ScSi$_{2}$TaO$_{8}$ [I$\bar{4}$m2]
functional: PET-OMAD-S (machine-learned potential)
bulk modulus: 222 GPa

ScSn$_{3}$C$_{3}$N [Pm]
functional: HSE
formation energy: 0.25 eV/atom

GeSe$_{2}$ [R$\bar{3}$m], lattice parameters set to PtSe$_{2}$ values
functional: rVV10
lowest optical phonon at the zone centre (negative if imaginary): 92.07 cm⁻¹

SnSiP2 [I-42d]
functional: SCAN+rVV10
volume: 21.5 Å³/atom

Sr4CdHgP2As2 [Pm]
functional: GGA-PBEsol
remark: doubtful: the gap is so narrow that the bands may be crossed or inverted
calculated smallest direct gap: 0.085 eV

Cd$_{2}$GeSiAs$_{4}$ [I$\bar{4}$], external pressure of 6 GPa
functional: DFT-LDA
volume: 22.1 Å³/atom

Co$_{2}$HfSi$_{2}$ [I4/mmm], under biaxial strain of -0.75% in the (100) plane
functional: r²SCAN
lattice constant c: 9.483 Å
density: 9.042 g/cm³
mean distance to the nearest neighbour: 2.337 Å
shortest distance from Co to its first shell of neighbours: 2.207 Å
longest distance from Co to its first shell of neighbours: 2.217 Å
strain normal to the (100) plane: 0.592 %

Y$_{2}$Ni$_{2}$Si [Immm]
functional: PET-OMat-S (machine-learned potential)
volume: 18.0 Å³/atom

Ag$_{8}$Al [I4/mmm], under biaxial strain of -3% in the (110) plane
functional: r²SCAN
density of states within about 0.2 eV of the Fermi level: 0.262 states/eV per atom
mean in-plane stress, positive in tension: -3.110 GPa

rocksalt-derived Mg$_{2}$NbN$_{3}$ [C2/m]
functional: TASK
calculated band gap: 1.50 eV

Li2SnSe3 [Imm2]
functional: SevenNet-0 (machine-learned potential)
shear modulus (Hill average): 9.32 GPa
Young's modulus (Hill average): 24.87 GPa
Poisson's ratio (Hill average): 0.335
longitudinal speed of sound in a polycrystal: 3.093 km/s
transverse speed of sound in a polycrystal: 1.542 km/s
elastic Debye temperature: 173.6 K

Ga$_{6}$P$_{3}$AsSb$_{2}$ [P3m1]
functional: optB86b-vdW
remark: doubtful: it includes the strain energy of another functional's geometry
formation energy: -0.23 eV/atom

CaRh$_{3}$GaGe [P$\bar{6}$m2]
functional: HISS+SOC
density of states within about 0.2 eV of the Fermi level: 0.394 states/eV per atom

HgCu$_{4}$ [I4/m], uniaxial strain ∥ [110]: +1%
functional: r²SCAN
remark: without LO-TO splitting
highest zone-center phonon frequency: 196 cm-1

TiWSe$_{2}$Te$_{2}$ [P$\bar{6}$m2], lattice parameters set to NbWSe$_{2}$Te$_{2}$ values
functional: r2SCAN+rVV10
remark: without LO-TO splitting
highest zone-center phonon frequency: 290 cm-1

In$_{2}$GaAl$_{2}$As$_{5}$ [R3m], external pressure of 1 GPa
functional: GGA-PBEsol
lowest optical phonon at the zone centre (negative if imaginary): 33.74 cm⁻¹